Computed values

HSE06 gives interstitial H in amorphous InGaZnO4 (168-atom sample no. 2, Fermi level at the conduction band minimum, against ½H2) (remark: a learned potential made the glass; the activation energy is too high, to judge by measurements) an E_form,min + E_mig (long-range), charge +1 of 0.26 eV.